Calculated properties

Formula & Space group & Method & Position of the highest-frequency Sb-121 NQR line [MHz] \\
\hline
SbBr3 & Pnma & r2SCAN+D4 & 84.0 \\
triclinic AlSbBr$_{5}$ & P-1 & r2SCAN+D4 & 166.0 \\